compound	symmetry	system	method	remark	result	experimental value
CdZn2Te3 (cadmium zinc telluride)	C2221, orthorhombic	-	GLLB-SC	-	electron effective mass m* 0.09 m_e	-
NbN	P63/mmc	on the lattice of HfN	PBEsol	-	lowest Γ-point phonon frequency excluding acoustic modes (imaginary reported as negative) 113.7 cm-1	-
GaAl5P6 (gallium aluminum phosphide)	Cm, monoclinic	-2.4% strain along the [010] axis, no transverse cell relaxation	PBEsol	-	mean distance to the closest neighbouring atom 2.341 Å; min. Al–1NN distance 2.341 Å; maximum distance from Al to its first-shell neighbors 2.359 Å	-
α-TiAu	-	-	r2SCAN	-	ρ_calc 12.05 g/cc; mean distance to the closest neighbouring atom 2.721 Å; a-axis length 3.327 Å; cell parameter along the c axis 6.094 Å; average Au-site bond length (12 nearest neighbors) 2.937 Å	a = 3.33 Å (TiCu type (B11), room-temperature phase)
Ge2SbGaTe5	P3m1, trigonal	-0.75% isotropic strain within the (0001) plane	rev-vdW-DF2	-	strain along the (0001) plane normal 0.767 %	-
ordered CsFeCl1.5I1.5	Cm, monoclinic	-	PBE	-	formation energy -1.07 eV/atom	-
pyrochlore silver tantalate	-	ε_biax = +2.4% in the (110) plane, all other strains zero	PBEsol	-	theoretical bandgap 0.79 eV	-
Y3NiB5C2	Cmcm, orthorhombic	-	PBE	-	cell volume per atom 11.1 Å3/atom	-
BeZnS2 (beryllium zinc sulfide)	P3m1, trigonal	-	PBE+D3(BJ)	-	theoretical bandgap 3.07 eV	-
LaCo5 intermetallic	Cccm, orthorhombic	under uniaxial strain of -3.6% in the [010] direction	CHGNet 0.3.0 (machine-learned potential)	-	total energy per atom referenced to zero strain 5.758 meV atom⁻¹; uniaxial stress (+ tensile, − compressive) -3.518 GPa	-
MoZrS4 (molybdenum zirconium sulfide)	Cmmm, orthorhombic	-	PET-OMat-S (machine-learned potential)	without LO-TO splitting	highest Γ-point phonon frequency 408 cm-1	-
wurtzite CdTe	P63mc	+1.6% biaxial strain in the (0001) plane, other dimensions held	PBEsol	-	total energy per atom referenced to zero strain 4.601 meV atom⁻¹; mean biaxial stress (tension positive) 1.437 GPa	-